{"formula": "GaO(OH)", "sg": "R3m", "xc": "a switching path (energies and Berry phases in r2SCAN+D4)", "theoretical polarization switching field [MV/cm]": 8.7}
{"formula": "Na1 Sc1 Se2", "sg": "R-3m", "xc": "HSE06+D3", "calculated band gap [eV]": 2.1}
{"formula": "α-sodium monouranate", "case": "temperature: 300", "xc": "Boltzmann equation in r2SCAN", "mean κ_lat at T = 300 K obtained by solving the phonon Boltzmann equation with r2SCAN force constants [W/(m·K)]": 4.09}
{"formula": "PbF3", "sg": "R-3", "xc": "r2SCAN meta-GGA", "V/N [Å³/atom]": 18}